Computed values

- gas-phase formation of MoF5I and AlFI2 from MoF6 and AlI3 via ligand exchange: transition-state theory with Eckart tunneling on ωB97M-V//ωB97X-D3(BJ) (ωB97X-V for some structures) (remark: not checked against measurements; overstated, as the saddle lies below the reactants) log10(k∞/cm³ molecule⁻¹ s⁻¹) at 100 °C -14.5, log10(k∞/cm³ molecule⁻¹ s⁻¹) at 200 °C -14.5, log10(k∞/cm³ molecule⁻¹ s⁻¹) at 300 °C -14.5, log10(k∞/cm³ molecule⁻¹ s⁻¹) at 400 °C -14.5
- gas-phase silylation IrCp(CO)2 + SiH4 → Ir(SiH3)(CO)2 + CpH: transition-state theory with Eckart tunneling on ωB97M-V//ωB97X-D3(BJ) (remark: not checked against measurements; a lower saddle may exist) log10(k∞/cm³ molecule⁻¹ s⁻¹) at 100 °C -30.7, log10(k∞/cm³ molecule⁻¹ s⁻¹) at 200 °C -27.0, log10(k∞/cm³ molecule⁻¹ s⁻¹) at 300 °C -24.6, log10(k∞/cm³ molecule⁻¹ s⁻¹) at 400 °C -22.9
- protolytic elimination of HCl from BCl3 + CH3CH(CH3)OH to form BCl2OCH(CH3)2 in the gas phase: transition-state theory with Eckart tunneling on r2SCAN-D4//ωB97X-D3(BJ) (remark: the same calculation in ωB97M-V missed its lab check on rates) log10(k∞/cm³ molecule⁻¹ s⁻¹) at 100 °C -15.5, log10(k∞/cm³ molecule⁻¹ s⁻¹) at 200 °C -15.4, log10(k∞/cm³ molecule⁻¹ s⁻¹) at 300 °C -15.3, log10(k∞/cm³ molecule⁻¹ s⁻¹) at 400 °C -15.2
- gas-phase reaction HfCl4 + SiH3OH → Hf(OSiH3)Cl3 + HCl, second reactant: a molecular model of a lone silanol, in its smallest model; surface modeled: silica: transition-state theory with Eckart tunneling on PBE0-D3(BJ)//ωB97X-D3(BJ) (remark: not checked against measurements) log10(k∞/cm³ molecule⁻¹ s⁻¹) at 100 °C -13.4, log10(k∞/cm³ molecule⁻¹ s⁻¹) at 200 °C -13.5, log10(k∞/cm³ molecule⁻¹ s⁻¹) at 300 °C -13.6, log10(k∞/cm³ molecule⁻¹ s⁻¹) at 400 °C -13.7
- the gas-phase silylation Nb(CH3O)5 + SiH4 → Nb(CH3O)4(SiH3) + CH3OH: transition-state theory with Eckart tunneling on r2SCAN-D4//ωB97X-D3(BJ) (remark: not checked against measurements) log10(k∞/cm³ molecule⁻¹ s⁻¹) at 100 °C -30.1, log10(k∞/cm³ molecule⁻¹ s⁻¹) at 200 °C -26.6, log10(k∞/cm³ molecule⁻¹ s⁻¹) at 300 °C -24.2, log10(k∞/cm³ molecule⁻¹ s⁻¹) at 400 °C -22.5
- the gas-phase protolysis SiH(CH3)3 + HCOOH → SiH(CH3)2(OCHO) + CH4: transition-state theory with Eckart tunneling on PW6B95-D3(BJ)//ωB97X-D3(BJ) (remark: the same calculation in ωB97M-V missed its lab check on rates) log10(k∞/cm³ molecule⁻¹ s⁻¹) at 100 °C -36.5, log10(k∞/cm³ molecule⁻¹ s⁻¹) at 200 °C -32.0, log10(k∞/cm³ molecule⁻¹ s⁻¹) at 300 °C -29.0, log10(k∞/cm³ molecule⁻¹ s⁻¹) at 400 °C -26.8
- gas-phase formation of MoH(O)Cl2 and SiCl(CH3)3 from MoOCl3 and SiH(CH3)3 via ligand exchange: transition-state theory with Eckart tunneling on ωB97M-V//ωB97X-D3(BJ) (remark: not checked against measurements) log10(k∞/cm³ molecule⁻¹ s⁻¹) at 100 °C -18.5, log10(k∞/cm³ molecule⁻¹ s⁻¹) at 200 °C -17.9, log10(k∞/cm³ molecule⁻¹ s⁻¹) at 300 °C -17.5, log10(k∞/cm³ molecule⁻¹ s⁻¹) at 400 °C -17.2
- the gas-phase addition MoO2Cl2 + BCl3 → MoO(BCl2O)Cl3: transition-state theory with Eckart tunneling on CCSD(T)//ωB97X-D3(BJ) (remark: not checked against measurements; part of the path wasn't followed, so the barrier may be higher; may be far slower at low pressure; its basis overbinds saddles with such heavy atoms, so the barrier is probably too low) log10(k∞/cm³ molecule⁻¹ s⁻¹) at 100 °C -17.2, log10(k∞/cm³ molecule⁻¹ s⁻¹) at 200 °C -16.8, log10(k∞/cm³ molecule⁻¹ s⁻¹) at 300 °C -16.5, log10(k∞/cm³ molecule⁻¹ s⁻¹) at 400 °C -16.2